Computed values

Within r2SCAN+rVV10, C5H5NCl2 [P2_1/m, no. 11] is found to have an elastic tensor component C44 of 4.0 GPa, an elastic tensor component C55 of 17.3 GPa, an elastic tensor component C66 of 7.9 GPa, an elastic tensor component C15 of -7.1 GPa, an elastic tensor component C25 of 0.3 GPa and an elastic tensor component C35 of -15.5 GPa.